PBE0-D3(BJ)/SMD//B3LYP-D4 run on aqueous Si-Ge scission with F⁻ as the etching species (Si(GeH3)(OH)F-GeH3 cluster for SiGe), 3 further explicit waters, etchant at 1 mol/L, associative path (remark: this method missed its lab check; ωB97M-V's barriers for Ge and SiGe are far above those from measured etch rates) finished: Gibbs energy of activation at 25 °C taken as the largest increase from the reactants or any preceding minimum = 32.9 kJ mol⁻¹, decadic logarithm of the Eyring–Polanyi rate per bond in s⁻¹ at 25 °C with etchant at 1 mol dm⁻³ = 7.0
r2SCAN+rVV10 run on bulk solid phase of FeF3 (R-3c), etch reaction FeF3(s) + Hacac(g) → FeF2(acac)(g) + HF(g) finished: ΔE_overall per atom removed = 1.94 eV
r²SCAN run on amorphous In-Ga-Zn-O (In:Ga:Zn = 1:3:6), Ga atom (bonded to 4 O; 3.61 Å from the defect) at interstitial H (charge +1; as a hydroxyl; nearest metals Ga at 2.5 Å, Zn at 2.6 Å, In at 3.0 Å, Zn at 3.0 Å and Zn at 3.1 Å) (remark: not checked against measurements; a learned potential made the glass; without the cell's charged background, about 0.2 eV higher per unit of positive charge; with the core hole its sign may differ) finished: ΔE_B(Ga 1s, initial state) with respect to the pristine-film Ga average = 0.34 eV, change in the atom's initial-state Ga 1s binding energy on introducing the defect = 0.10 eV
HSE06 ΔSCF on r2SCAN+rVV10 geometries run on α-cristobalite SiO2(101) with 2.4 OSiMe3 and 2.4 OH per nm², surface C atom (bonded to 3 H, and to C of the adsorbate; 0.1 Å below the adsorbate-free surface's top heavy atom) beside reacted COS (turned into C2H3OS (with CH3 from the slab, on Si)), coverage 0.61 per nm² (remark: its lab check passed, but had no case like this; one of several forms of this termination; other products may be lower) finished: C 1s binding energy (referenced to the vacuum level of the adsorbate-free surface, calibrated to one measured line) = 290.04 eV
PBE0-D3(BJ)/SMD//B3LYP-D4 run on the aqueous oxidation of the Si-Ge bond of SiH3-GeH3 (a cluster model of SiGe) by ClO⁻, 3 further explicit waters, etchant at 1 mol/L, one-step oxidation (remark: this method missed its lab check; only the oxidant's O transfer was searched, and its Cl transfer may be much faster; ωB97M-V's barriers for Ge and SiGe are far above those from measured etch rates) finished: Gibbs energy of activation at 25 °C taken as the largest increase from the reactants or any preceding minimum = 54.0 kJ mol⁻¹, decadic logarithm of the Eyring–Polanyi rate per bond in s⁻¹ at 25 °C with etchant at 1 mol dm⁻³ = 3.3
PBEsol on rescaled r2SCAN geometries run on MoSi2 (I4/mmm), Cl trapped at a vacancy of Si, Cl next to 5 Mo and 9 Si, including the vacancy's formation, Cl taken from HCl with release of H2, removed Si referred to the pure element (remark: not checked against measurements; vacancy energies converge slowly with the cell's size in this crystal) finished: solution energy E_sol excluding zero-point energy = 4.29 eV, solution energy including r2SCAN zero-point energy = 4.28 eV
r2SCAN+rVV10 run on rock salt Zn0.67Mg0.33O with Zr on 4.17% of the cation sites and compensating vacancies on 4.17% of the cation sites, stress-free, one quasi-random Zn28Mg16Zr2O48 cell finished: average Bader charge of Zn = 1.32 e, average Bader charge of Mg = 1.75 e, average Bader charge of Zr = 2.62 e, average Bader charge of O = -1.46 e
r²SCAN run on IrAl (Pm-3m), Cd migration by the vacancy mechanism, on Ir's site, paired with a vacancy of Ir (remark: not checked against measurements; the ideal crystal is unstable in this method) finished: impurity–vacancy binding energy (positive if attractive) = 0.10 eV